compound & case & functional & remark & electronic reaction energy ΔE_r [eV] & reaction free energy at 200 °C with each gas at 1 bar [eV] & reaction free energy at 300 °C with each gas at 1 bar [eV] & reaction free energy at 400 °C with each gas at 1 bar [eV] \\
\hline
reaction 1.321 NbSi2(s) + NbBr5(g) → 0.4643 Nb5Si3(s) + 5/4 SiBr4(g) & - & rev-vdW-DF2 & this method missed its lab check, putting depositions too far uphill & -0.17 & -0.28 & -0.30 & -0.32 \\
reaction 2 [AlI3]2(g) + 1/2 [ScI3]2(g) + 6 H2(g) → Al3Sc(s) + AlI3(g) + 12 HI(g) & - & RPBE//rev-vdW-DF2 & this method missed its lab check, putting depositions too far uphill & 12.36 & 8.73 & 8.07 & 7.42 \\
reaction Ru(CH2CHCH2)2(cod)(g) + 3 H2(g) → Ru(s) + 7 C2H4(g) & cod: 1,5-cyclooctadiene & RPBE//rev-vdW-DF2 & this method missed its lab check, putting depositions too far uphill & -0.14 & -3.35 & -4.04 & -4.70 \\
reaction Ru(C6H6)(chd)(g) + 3 [AlH(CH3)2]2(g) → RuAl6(s) + 2 C6H6(g) + 1/2 H2(g) + 5 CH3(g) + 7 CH4(g) & chd: 1,3-cyclohexadiene & rev-vdW-DF2 & this method missed its lab check, putting depositions too far uphill & 2.94 & -3.38 & -4.64 & -5.86 \\
reaction TaCp(CO)4(g) + 3/2 [AlI3]2(g) + 5 H2(g) → Al3Ta(s) + CpH(g) + 4 CO(g) + 9 HI(g) & - & RPBE//rev-vdW-DF2 & this method missed its lab check, putting depositions too far uphill & 11.11 & 6.04 & 5.09 & 4.15 \\
reaction RhCp(CO)2(g) + 2 Al(CH3)2Cl(g) → RhAl(s) + Al(CH3)Cl2(g) + CpH(g) + 3/2 C2H2(g) + 2 CO(g) + 5/2 H2(g) & - & RPBE//rev-vdW-DF2 & this method missed its lab check, putting depositions too far uphill & 4.10 & 0.64 & 0.05 & -0.54 \\
the reaction Rh(C2H4)2(acac)(g) + 14 HCOOH(g) → Rh(s) + 23 CO(g) + 29/2 H2(g) + 7 H2O(g) & acac: acetylacetonate & RPBE//rev-vdW-DF2 & this method missed its lab check, putting depositions too far uphill & 21.35 & -2.66 & -6.78 & -10.91 \\
Pt(PF3)4(g) + 1/3 Si3H8(g) → PtSi(s) + 4 PF3(g) + 4/3 H2(g) & - & RPBE//rev-vdW-DF2 & this method missed its lab check, putting depositions too far uphill & 0.14 & -2.89 & -3.46 & -4.02 \\
reaction MoH2Cp2(g) + 3 SiH2I2(g) → MoSi2(s) + SiI2(g) + 5 C2H2(g) + 4 H2(g) + 4 I(g) & - & optB88-vdW//rev-vdW-DF2 & this method missed its lab check, putting depositions too far uphill & 17.28 & 10.32 & 8.99 & 7.66 \\
the reaction 2 Al(CH3)3(g) + 5 MoO2Br2(g) → Mo(s) + 4 MoOBr2(g) + 2 AlBr(g) + 6 CO(g) + 9 H2(g) & - & rev-vdW-DF2 & this method missed its lab check, putting depositions too far uphill & 20.12 & 9.24 & 7.36 & 5.47 \\
reaction IrH(CO)4(g) + 9/4 O2(g) → Ir(s) + 4 CO2(g) + 1/2 H2O(g) & - & RPBE//rev-vdW-DF2 & this method missed its lab check, putting depositions too far uphill & -10.82 & -11.02 & -11.10 & -11.18 \\
reaction 3 Ir(acac)(CO)2(g) + 10 SiH2I2(g) → Ir3Si5(s) + 3 CH3C(O)CHCCH2(g) + 5 SiI4(g) + 3/2 CO2(g) + 9/2 CO(g) + 10 H2(g) + 3/2 H2O(g) & acac: acetylacetonate & RPBE//rev-vdW-DF2 & this method missed its lab check, putting depositions too far uphill & 3.24 & -4.76 & -6.24 & -7.72 \\
reaction 16/3 RuAl(s) + Ru(Me-amd)2(CO)2(g) → 2/3 Al2O3(s) + 4 AlN(s) + 19/3 Ru(s) + 11/2 C(s) + 9/2 CH4(g) & Me-amd: N,N'-dimethylacetamidinate & RPBE//rev-vdW-DF2 & this method missed its lab check, putting depositions too far uphill & -12.39 & -13.64 & -13.82 & -13.97 \\
the reaction TiBr4(g) + 7/2 [AlI3]2(g) + 13/2 H2(g) → Al3Ti(s) + 4 AlBrI2(g) + 13 HI(g) & - & optB88-vdW//rev-vdW-DF2 & this method missed its lab check, putting depositions too far uphill & 15.64 & 10.54 & 9.59 & 8.67 \\
reaction Ni(iPr-dad)2(g) + 2 SiH4(g) → NiSi2(s) + iPr-dad(g) + CH3CHCH2(g) + CH2CCH2(g) + 2 HCN(g) + 6 H2(g) & iPr-dad: 1,4-diisopropyl-1,4-diazabutadiene & optB88-vdW//rev-vdW-DF2 & this method missed its lab check, putting depositions too far uphill & 5.30 & -1.29 & -2.46 & -3.65 \\
the reaction 13/15 Al3Ta(s) + TaCl5(g) → 14/15 Ta2Al(s) + 5/6 [AlCl3]2(g) & - & rev-vdW-DF2 & this method missed its lab check, putting depositions too far uphill & -1.66 & -1.58 & -1.57 & -1.56 \\